Computed values

| crystal | symmetry | functional | result |
|---|---|---|---|
| Ba2MgNbO6 | Fm-3m, cubic | r2SCAN meta-GGA | first-neighbor distance r(Nb–O) 1.99 Å; first-neighbor distance r(Mg–O) 2.11 Å; first-neighbor distance r(Ba–O) 2.90 Å |
| Pt3AgB | C2/m, monoclinic | r2SCAN meta-GGA | first-neighbor distance r(Pt–B) 2.14 Å; first-neighbor distance r(Pt–Ag) 2.81 Å |
| Sc5ZnAl4 | P4/mmm, tetragonal | r2SCAN meta-GGA | first-neighbor distance r(Sc–Zn) 2.88 Å; first-neighbor distance r(Sc–Al) 2.91 Å |
| YIrAl4Ge2 | R-3m, rhombohedral | r2SCAN meta-GGA | first-neighbor distance r(Ir–Al) 2.51 Å; first-neighbor distance r(Al–Ge) 2.58 Å; first-neighbor distance r(Y–Ge) 2.95 Å |
| SrHg2Cl6 | C2/m | r²SCAN+rVV10 | first-neighbor distance r(Hg–Cl) 2.39 Å; first-neighbor distance r(Sr–Cl) 2.90 Å |
| C10H20F2N2O2Si2 | P2_1/c, monoclinic | r²SCAN+rVV10 | first-neighbor distance r(H–C) 1.09 Å; first-neighbor distance r(C–O) 1.25 Å; first-neighbor distance r(N–C) 1.32 Å; first-neighbor distance r(Si–F) 1.68 Å |
| BaAu4Al | C2/m, monoclinic | r2SCAN meta-GGA | first-neighbor distance r(Au–Al) 2.48 Å; first-neighbor distance r(Ba–Au) 3.34 Å |
| Ba2AgAu7 | P-4m2 | r2SCAN meta-GGA | distance between nearest gold atoms 2.66 Å; first-neighbor distance r(Ag–Au) 2.78 Å; first-neighbor distance r(Ba–Au) 3.46 Å |